Q: What does DFT (LDA) give for the (110) facet of tetragonal cobalt aluminum silicide Co2AlSi (space group P4/mmm, no. 123) (3.8 Å film)?
A: The work function is 5.06 eV.

Task: estimate the DFT (r2SCAN) result for the (100) facet of tetragonal intermetallic Mg2Ru2Sn (space group P4/mbm, no. 127) (6.6 Å film).
Answer: work function 3.89 eV